Computed values

Within PBEsol, Ga3PBi2 (Imm2) is found to have a near-Fermi-level density of states (DOS, window half-width ≈ 0.2 eV) of 0.076 states/eV per atom. Within HSE06@PBE, the (11-20) surface of magnesium cadmium sulfide (MgCdS2) (R-3m) (11.4-Å-thick slab) is found to have a theoretical minimum direct band gap of 1.818 eV. Ge4Hf3Si4V (C222) was studied in PBE (remark: doubtful: it includes the strain energy of another functional's geometry), where its ΔH_f equals -0.38 eV/atom. In the lab, NbN (phase not stated) shows a work function of 3.92 eV. Within optB88-vdW, the (10-10) surface of delta′-NbN (P63/mmc) (7.7 Å film) is found to have an E_vac − E_F of 3.75 eV.